ZrAgSn (P63mc) / DFT (PBEsol) / average volume per atom: 20.1 Å³ per atom